Computed values

| Compound | Space group | Case | Theory | Remark | E_surf [J m-2] |
|---|---|---|---|---|---|
| HfGeSe(100) surface | #129 | t_film = 11.1 Å | r²SCAN | - | 1.3 |
| HfZr2C3 | I4/mmm | (001) surface, 13.9 Å film | r²SCAN | - | 1.7 |
| Pt₂CuIn₄(10-11) surface | #166 | t_film = 7.4 Å | HSEsol | doubtful: it includes the strain energy of another functional's geometry | 0.9 |
| CoCu8 | I4/mmm | (100) surface, 11.3 Å film | PET-OMat-S (machine-learned potential) | - | 1.7 |
| FeAl₆Si₂(10-10) surface | #189 | t_film = 11.5 Å | BEEF-vdW | doubtful: it includes the strain energy of another functional's geometry | 0.9 |
| MnCu₂Ga(110) surface | #225 | t_film = 8.3 Å | GGA-PBEsol | - | 1.6 |
| rock-salt KBr(001) surface | #225 | t_film = 19.7 Å | HSE | - | 0.1 |
| Co₂MoSi₃(11-20) surface | #160 | t_film = 3.8 Å | GGA-PBEsol | - | 2.4 |
| FeCo5 | P-3m1 | (10-10) surface, 10.2 Å film | r²SCAN | doubtful: it includes the strain energy of another functional's geometry | 3.1 |
| CaMgIn(100) surface | #129 | t_film = 8.9 Å | HISS | doubtful: it includes the strain energy of another functional's geometry | 0.8 |
| MgLaZn(10-10) surface | #189 | t_film = 12.7 Å | GGA-PBEsol | - | 1.1 |
| Ti₂Ni₂Al(101) surface | #127 | t_film = 9.6 Å | HSE | doubtful: it includes the strain energy of another functional's geometry | 2.2 |